N2 Ta1 Zr3 (space group Cmcm) by HSE06 => theoretical VBM–CBM gap 0.00 eV
Na3 Pa1 Pu3 Se8 (space group R-3m) by HSE06 => theoretical VBM–CBM gap 1.73 eV